LDA on r2SCAN+rVV10 geometries gives a free-standing Hf$_{0.5}$Zr$_{0.5}$O$_2$ slab (parent phase: polar orthorhombic Pca21, orientation: (001), cation layers: 6) (polar axis along c, alternating Hf and Zr planes, 2 H$_2$O adsorbed on each surface and 1 H⁺ transferred from the positive to the negative surface per 26 Å² cell) (remark: not checked against measurements) a surface energy γ (mean of both faces, relative to the crystal and free H2O at 0 K) of -0.62 J m⁻², a relative energy (references: bulk monoclinic P21/c and free H$_2$O, 0 K) of -126.5 meV per cation and an E$_{rel}$ of the parent crystal (reference: bulk monoclinic P21/c) of 43.9 meV per cation.
one-shot HSE06 on r2SCAN+rVV10 orbitals and geometries gives a free-standing (010) film of 6 cation layers cut from monoclinic (P21/c) ZrO2 (with 3 H2O taken up on each face per 27 Å² cell) (remark: the same calculation in r2SCAN+rVV10 missed its lab check) a surface energy γ (mean of both faces, relative to the crystal and free H2O at 0 K) of -0.38 J m⁻² and an E$_{ads}$ per H$_2$O on the clean slab (negative if exothermic) of -0.933 eV.
r2SCAN on r2SCAN+rVV10 geometries predicts that a free-standing (010) slab of monoclinic (P21/c) HfO$_2$ with 6 cation layers (H$_2$O adsorbed on both faces, 2 per 26 Å² on each) (remark: the same calculation in r2SCAN+rVV10 missed its lab check) has a surface energy γ (mean of both faces, relative to the crystal and free H2O at 0 K) of -0.22 J m⁻² and an E$_{ads}$ per H$_2$O on the clean slab (negative if exothermic) of -1.466 eV.
one-shot HSE06 on r2SCAN+rVV10 orbitals and geometries predicts that a free-standing brookite TiO$_2$(210) slab with 5 cation layers (pristine surface, indexed using lattice parameters 9.2, 5.4 and 5.1 Å) (remark: not checked against measurements) has a surface energy γ (mean of both faces) of 0.78 J m⁻².
RPBE//rev-vdW-DF2 gives the (10-10) surface of NbSi2 in P6422 (outer planes as cut: Si/Nb2/Si/Si2 at depths of 0.0/0.8/1.5/2.2 Å) (remark: not checked against measurements) a surface energy γ (at mid-range chemical potentials) of 2.32 J m⁻².
rev-vdW-DF2 predicts that the (101) PtSi surface in Pnma, orthorhombic (outer planes as cut: Pt/Pt/Si/Si at depths of 0.0/0.1/0.2/0.9 Å, axes: 5.7 × 3.6 × 6.0 Å) (remark: not checked against measurements) has a surface energy γ of 1.48 J m⁻².
one-shot HSE06 on r2SCAN+rVV10 orbitals and geometries predicts that a free-standing (100) film of 3 cation layers cut from body-centred tetragonal (P42/mnm) AlN (pristine surface, indexed using lattice parameters 5.3, 5.3 and 3.1 Å) (remark: not checked against measurements) has a surface energy γ (mean of both faces) of 1.62 J m⁻², an E$_{rel}$ (ref. bulk WZ, P63mc) of 617.5 meV per cation and an energy of the crystal that it was cut from relative to the bulk wurtzite (P63mc) phase of 66.6 meV per cation.
rev-vdW-DF2 gives the (211) surface of VAl3 in I4/mmm (outer planes as cut: Al/V/Al/Al at depths of 0.0/0.4/0.8/1.2 Å, axes: 3.8 × 3.8 × 8.3 Å) (remark: not checked against measurements) a surface energy γ (at mid-range chemical potentials) of 2.20 J m⁻², a surface energy γ (Al-poor limit) of 2.16 J m⁻² and a surface energy γ (Al-rich limit) of 2.24 J m⁻².
RPBE on rescaled PBEsol geometries predicts that the (401) Rh surface in Fm$\bar{3}$m, cubic (unreconstructed (100) vicinal) (remark: not checked against measurements) has a surface energy γ of 2.27 J m⁻².
r2SCAN+rVV10 on rescaled PBEsol geometries predicts that the (113) CoSi$_2$ surface (fluorite structure, unreconstructed, stoichiometric, vicinal to (111), terraces terminated by a complete Si-Co-Si trilayer, second most stable edge termination in PBEsol at mid-range chemical potentials, lowest-coordinated atom 5-fold Si) (remark: not checked against measurements) has a surface energy γ of 2.55 J m⁻².